{"compound": "ordered K0.5Li0.5NbO2", "space_group": "#164", "method": "r²SCAN", "fraction of the Wulff shape covered by the predominant {hkl} family [%]": 57, "elongation of the crystal's equilibrium form": 1, "degree of sphericity of the equilibrium crystal habit": 0.76}
{"compound": "MgZr3N4", "space_group": "#139", "method": "r²SCAN", "remark": "94% if the elements aren't told apart", "fraction of the Wulff shape covered by the predominant {hkl} family [%]": 60}